{"compound": "GaAl3P4", "space_group": "P-43m, #215", "method": "r²SCAN", "cell volume per atom [A^3/atom]": 20}